Calculated properties

Tc6IrSi (P-6m2, hexagonal) was studied in r²SCAN, where its enthalpy of formation equals -0.20 eV per atom.
Within r²SCAN, Cu3Ga5 (I4/mcm, tetragonal) is found to have an enthalpy of formation of 0.09 eV per atom.
TaO2(ClO2) (Cc, monoclinic) was studied in r2SCAN+rVV10, where its enthalpy of formation equals -1.65 eV per atom.
ThHf(CN2)N2 (Cmcm, orthorhombic) was studied in r²SCAN, where its enthalpy of formation equals -1.33 eV per atom.
HfZrGa (P63/mmc) was studied in GGA-PBEsol, where its enthalpy of formation equals -0.42 eV per atom.
Within r2SCAN+rVV10, KTaTe3 (P63/mmc, hexagonal) is found to have an enthalpy of formation of -0.64 eV per atom.
Hf2PdCu (Fm-3m, cubic) was studied in GGA-PBE, where its enthalpy of formation equals -0.34 eV per atom.
Within r2SCAN+rVV10, YP12I3 (Cmc21, orthorhombic) is found to have an enthalpy of formation of -0.37 eV per atom.
LuCrB4 (Pbam, orthorhombic) was studied in r²SCAN, where its enthalpy of formation equals -0.73 eV per atom.
Mg2Pd (I4/mcm, tetragonal) was studied in r²SCAN, where its enthalpy of formation equals -0.52 eV per atom.
Within r²SCAN, CaCd4As3 (R-3m, rhombohedral) is found to have an enthalpy of formation of -0.42 eV per atom.
Within r2SCAN+rVV10, Tc4O11F6 (P-1, triclinic) is found to have an enthalpy of formation of -1.69 eV per atom.
RbPtBr3 (C2/m, monoclinic) was studied in r2SCAN+rVV10, where its enthalpy of formation equals -0.95 eV per atom.
CaTiOF4 (Pc, monoclinic) was studied in r²SCAN, where its enthalpy of formation equals -3.85 eV per atom.
Within r²SCAN, CsMgH3 (P63/mmc, hexagonal) is found to have an enthalpy of formation of -0.33 eV per atom.
TbOBr (P4/nmm, tetragonal) was studied in r2SCAN+rVV10, where its enthalpy of formation equals -3.30 eV per atom.